According to LDA, SrCuNiP2 [I-4m2] (remark: doubtful: it includes the strain energy of another functional's geometry) has a heat of formation of -0.76 eV per atom.